Computed values

HfSi2 (space group Cmcm, no. 63), freestanding 3.89 nm (010) film, 26 atomic layers, both faces Si-terminated and cut 2.10 Å above the next Hf layer, 300 K, current along [100]; DFT (r2SCAN) (remark: not checked against measurements); width-normalised ballistic conductance for a chemical potential shift of -0.2 eV 17.2 G₀/nm; width-normalised ballistic conductance for a chemical potential shift of -0.1 eV 16.8 G₀/nm; width-normalised ballistic conductance for a chemical potential shift of +0.1 eV 18.0 G₀/nm; width-normalised ballistic conductance for a chemical potential shift of +0.2 eV 20.4 G₀/nm
4H-SiC (space group P63mc), Be on Si's site, 4H polytype, charge -1, Cs symmetry, local vibrational mode: the 3rd highest of 3, mainly a stretch of C-Be, in a phonon gap; DFT (r2SCAN); kinetic energy fraction of the mode localized on a C neighbor at 1.83 Å from the defect Be 0.56; kinetic energy distribution (KED) fraction for the Be atom in the defect 0.20; angle between the c axis and the displacement of the defect Be atom 61 deg
Ga on As's site near the interface of Al2O3 on cation-terminated In0.5Ga0.5As(001), 5.0 Å into the In0.5Ga0.5As from interface 1, the upper cation-terminated (001) face of In0.5Ga0.5As against Al2O3, at a site bonded to 2 Ga + 2 In; HISS (remark: one site in one model; the same calculation in HSE06 missed its lab check); (0/-1) charge transition level above the VBM of In0.5Ga0.5As 0.51 eV
gas-phase dissociative electron attachment e⁻ + In(NH2)(NHtBu)2 → In(NH2)(NHtBu) + NHtBu⁻; ωB97M-V//ωB97X-D3(BJ) (remark: not checked against measurements); thermodynamic energy threshold E_thr at 0 K 2.13 eV
amorphous ZrF4, reaction Zr* + 4 F* + 3 SiBr4(g) → Zr vacancy + ZrFBr3(g) + 3 SiFBr3(g) at a top Zr atom (originally bonded to 6 F), 1.39 nm² cell; ωB97M-V//r2SCAN+rVV10 (remark: r2SCAN+rVV10 missed its lab check on which materials etch; one site of one small amorphous model); energy of the overall reaction per atom removed 2.01 eV
near-interface Si vacancy in HfO2/Si(001), 3.0 Å into the Si from interface 2, the lower (001) face of Si against HfO2, at a site bonded to 4 Si; HISS (remark: one site in one model; a broken-symmetry spin state; the same calculation in HSE06 missed its lab check); 0/-1 trap level above the silicon valence band edge 1.09 eV
reaction Ru(CH3C(CH2)CC(CH2)CH3)(dmpd)* → Ru(dmpd)* + CH3C(CH2)CC(CH2)CH3* on Ru(10-11), dmpd: 2,4-dimethylpentadienyl; harmonic transition-state theory on RPBE//rev-vdW-DF2 (remark: close to its periodic image, so may depend on the cell's size); log10 of the rate constant of the forward reaction in s⁻¹ at 200 °C 9.0; log10 of the rate constant of the forward reaction in s⁻¹ at 300 °C 9.8; log10 of the rate constant of the forward reaction in s⁻¹ at 400 °C 10.4
Ni3Al (space group Pm-3m, no. 221), chemical (antisite) disorder, long-range order parameter 0.74, where 1 is ordered and 0 random, begun with parallel moments; r2SCAN on PBEsol geometries (remark: any ferromagnetism of this host is weak, and may not be real; this functional tends to overestimate metals' moments); electronic density of states at the Fermi energy, N(EF) 0.70 states/(eV atom); per-atom energy increase over the pristine crystal 0.057 eV per atom
rutile SnO2, Ni(i) center, charge +2, 2 unpaired electrons, no free-carrier scattering, averaged over directions; HSE06 (partly with r2SCAN force constants) + T-matrix and Boltzmann transport (remark: the same calculation in r2SCAN missed its lab check on dopants that give free carriers; the defect's scattering is probably a little low; leaves out scattering by the defect's spin or reorientation); threshold defect concentration (10% decrease in lattice thermal conductivity κ_lat, 300 K) 2.1e+19 cm⁻³; threshold defect concentration (50% decrease in lattice thermal conductivity κ_lat, 300 K) 3e+20 cm⁻³
hydroxylated α-Al2O3(0001), with 15.3 bridging OH per nm², reaction (O)2AlEt* + H2O → (O)2Al(OH)* + C2H6 (co-reactant's ligand exchange; following O-H* + AlEt3 → O-AlEt2* + C2H6 and then O-H* + O-AlEt2* → (O)2AlEt* + C2H6; the grafted Al is bonded to two O and one OH of the surface), 1.37 nm² cell; r2SCAN+rVV10; zero-point energy correction to the activation energy from the adsorbed state -0.12 eV; change in the transition-state energy on including ZPE, versus separated reactants -0.02 eV; change in the pre-reaction adsorption energy on including ZPE 0.10 eV; zero-point vibrational contribution to the energy of reaction, from isolated reactants to isolated products 0.06 eV
fluorinated β-Ga2O3(010) with 11.6 F/nm², ligand transfer F* + TiCl4 → Cl* + TiFCl3, which hands Cl to a top Ga atom (originally bonded to 3 F and 2 O; already with 1 Cl in place of as many F), 1.37 nm² cell; HSE06-D3(BJ)//r2SCAN+rVV10 (remark: not checked against measurements; the surface is metastable, as it has a lower form); energy of the lowest-energy bound state located relative to the separated reactants -1.96 eV
ZnInGaO4 (space group R3m, no. 160), Sr(In) center; hybrid DFT (HSE06) (remark: not checked against measurements); highest stable charge state 1 e
AlMe2(OiPr) adsorbed on bare Cu2O(111), coverage 0.81 per nm², reacted: split into AlC4H10O (on Cu and O) and CH3 (on O), 1 Al-C bond opened; rev-vdW-DF2//r2SCAN+rVV10 (remark: not checked against measurements; counts from the monomer, though the vapour can be largely dimers; other products may be lower); reactive chemisorption energy, gas-phase reference (negative = exothermic) -3.36 eV
NbC (space group Fm-3m, no. 225), V_C–O complex; DFT (r2SCAN) (remark: not checked against measurements); common logarithm of the vacancy content per matrix atom that puts half of the O in O–vacancy complexes at 100 °C -60.4; common logarithm of the vacancy content per matrix atom that puts half of the O in O–vacancy complexes at 400 °C -33.0; common logarithm of the vacancy content per matrix atom that puts half of the O in O–vacancy complexes at 800 °C -20.2
amorphous In-Ga-Zn oxide (In:Ga:Zn = 5:1:3), Zn atom (bonded to 4 O; 3.33 Å from the defect) at interstitial H (charge -1; as a hydroxyl; nearest metals Zn at 2.4 Å, Zn at 2.5 Å, In at 2.7 Å, In at 3.0 Å and Zn at 3.1 Å); DFT (r2SCAN) (remark: not checked against measurements; a learned potential made the glass; it may ionize in a larger cell; metals trap two of the electrons, and in HSE06 such forms are almost never as stable as charge +1; without the cell's charged background, about 0.2 eV higher per unit of positive charge; with the core hole its sign may differ); Zn 1s BE shift (initial state only) vs. mean Zn BE of the defect-free film -0.16 eV; initial-state contribution to the Zn 1s binding energy shift, referenced to the same atom with no defect present 0.09 eV
CoSi2 (space group Fm-3m, no. 225), added Rh atom, having taken the site of one Co, which it pushed off; DFT (r2SCAN); ΔV_rel, 192-site supercell 9.8 Å^3; nearest defect atom–Si distance 2.41 angstrom; net atomic charge of the Rh defect atom from Bader analysis -1.70 e
transition state 2 of the aqueous-phase In(NH2)2(NH3)-NHIn(NH2)2(NH3) + HF reaction (In–N scission, cluster model of InN), 3 further explicit waters, etchant at 1 mol/L, a path on which the metal first binds the new group; at this point: In-N breaks; ωB97M-V/SMD//B3LYP-D4; bond order (Wiberg) of the In–N linkage to the departing fragment 0.10; IAO-derived charge of the indium center 1.50 e; IAO partial charge of the leaving nitrogen atom -1.06 e
Si2H6* → SiH3SiH2* + H* on Ni/Si-terminated NiSi(111) with 1.3 iPr-amd per nm², 1.54 nm² cell, iPr-amd: N,N'-diisopropylacetamidinate; r2SCAN+rVV10//rev-vdW-DF2 (remark: not checked against measurements; an adsorbed state may be short-lived); reaction energy with each species adsorbed separately -1.66 eV
a free-standing (-111) film of 6 cation layers cut from monoclinic (P21/c) ZrO2, with 2 H2O taken up on each face, doped with 2 La for Zr and 1 O vacancy per 44 Å² cell, dopants in the second cation layer; LDA on r2SCAN+rVV10 geometries (remark: not checked against measurements; sensitive to the arrangement of H); change in vacuum-level discontinuity on dopant incorporation (surface near the dopants minus remote surface) -0.42 eV
rocksalt MgO, (N(O) + Ga(Mg)) complex, in its lowest form at each charge; DFT (r2SCAN) (remark: not checked against measurements); ε(+1/0) − Ev 0.90 eV; pressure derivative of the (+1/0) level position above the valence-band maximum -3 meV/GPa; pressure coefficient of the depth of the (+1/0) charge transition level below the conduction band edge 64 meV/GPa
monoclinic HfO2 (space group P21/c), S on O's site next to Si on Hf's site, charge -1, spin 1/2, on the O site with 4 Hf at a mean 2.20 Å, about C1 symmetry, nucleus: O with 3 Hf at 2.08 to 2.15 Å, 2.72 Å from the atom with the most spin; r2SCAN on HSE06 geometries (remark: this charge is never the stable one; in a test radical the isotropic part was over 25% off the all-electron value); isotropic part of the ¹⁷O hyperfine tensor -37.2 MHz; uniaxial hyperfine constant b of the oxygen-17 nucleus (A∥ = a + 2b) -2.97 MHz
amorphous indium gallium oxide with an atomic In:Ga ratio of 2:1, O atom (bonded to 3 In and 2 Ga; 2.93 Å from the defect) at interstitial H (charge +1; as a hydroxyl; nearest metals Ga at 2.6 Å, In at 2.7 Å, In at 2.8 Å, In at 2.8 Å and Ga at 3.1 Å); HSE06 on r2SCAN geometries (remark: such values missed their lab check; a learned potential made the glass); ¹⁷O quadrupole coupling constant (C_Q) -2.32 MHz
H/Si(100)-(2×1) with H-Si-Si-H dimers, etch step (*Si)2(*SiH)Si• + NF3(g) → (*Si)2(*SiH)SiF + NF2(g) (the dangling bond taking F from NF3), 1.18 nm² cell; transition-state theory on rev-vdW-DF2//r2SCAN+rVV10 (remark: r2SCAN+rVV10 missed its lab check on barriers; semilocal DFT tends to lower or remove radicals' barriers); log10 of the elementary-step rate per free surface site in s⁻¹ from the gas at p = 1 Torr and T = 25 °C 4.5; log10 of the elementary-step rate per free surface site in s⁻¹ from the gas at p = 1 Torr and T = 250 °C 4.0; log10 of the elementary-step rate per free surface site in s⁻¹ from the gas at p = 1 Torr and T = 600 °C 3.9
amorphous-phase In2O3, O atom (of a hydroxyl; neighbours In at 2.23 Å (which has 5 O), In at 2.27 Å (6 O), In at 2.42 Å (6 O); H at 0.993 Å; 0.99 Å from the defect) at interstitial H (charge -1; as a hydroxyl; nearest metals In at 2.6 Å, In at 2.7 Å, In at 2.7 Å, In at 2.8 Å and In at 2.9 Å); r2SCAN ΔSCF (remark: a learned potential made the glass; it may ionize in a larger cell; metals trap two of the electrons, and in HSE06 such forms are almost never as stable as charge +1; includes a lasting rearrangement of the glass; without the cell's charged background, about 0.2 eV higher per unit of positive charge); ΔBE(O 1s) relative to the O mean in the defect-free film 0.63 eV